Within r2SCAN+rVV10, ordered HgTe0.75S0.25 (space group P-4m2) (remark: has imaginary modes; without LO-TO splitting) is found to have a highest optical phonon frequency at Γ of 214 cm^-1.

Within r2SCAN+rVV10 and r2SCAN, Ga2ZnTeSe3 (space group P1) (remark: signs depend on the cell's orientation) is found to have a piezoelectric matrix element e11 (stress-charge form) of 0.05 C/m², a piezoelectric matrix element e12 (stress-charge form) of 0.01 C/m², a piezoelectric matrix element e13 (stress-charge form) of 0.01 C/m², a piezoelectric matrix element e14 (stress-charge form) of -0.05 C/m², a piezoelectric matrix element e15 (stress-charge form) of -0.06 C/m² and a piezoelectric matrix element e16 (stress-charge form) of 0.02 C/m².

Within DFT-r2SCAN, V2BaSiO8 (space group P-3) is found to have a 1D u_rms(Ba) at 298 K of 0.105 angstrom, a 1D u_rms(V) at 298 K of 0.071 angstrom, a 1D u_rms(Si) at 298 K of 0.072 angstrom and a 1D u_rms(O) at 298 K of 0.101 angstrom.

Within DFT-r2SCAN, cadmium sulphate (CdSO4) (space group Cmcm) (300 K) is found to have a median group velocity of heat-carrying phonons along the direction of lowest thermal conductivity of 1.8 km/s and a median relaxation time of heat-carrying phonons along the lowest-κ direction of 5.6 ps.